Calculated properties

Task: estimate the PBEsol result for orthorhombic La5Ga [Cmmm, no. 65] (remark: doubtful: it relaxed to a cell whose proportions differ from the given one's by over 8%).
Answer: formation enthalpy -0.16 eV/atom

Q: What does HSE06 give for half-Heusler TiCoAs?
A: The computed smallest valence-to-conduction band gap at the same k-point is 2.691 eV.

Task: estimate the r²SCAN result for orthorhombic ScNi4Al [Cmmm, no. 65].
Answer: formation enthalpy -0.48 eV/atom

Task: estimate the r²SCAN result for rhombohedral TiVMo2O6 [R3, no. 146] (+3.6% biaxial strain in the (0001) plane, other dimensions held) (remark: doubtful: the cells may be in different spin or electronic states, so their differences needn't come from the stated change; without LO-TO splitting).
Answer: highest optical phonon frequency at Γ 513 cm^-1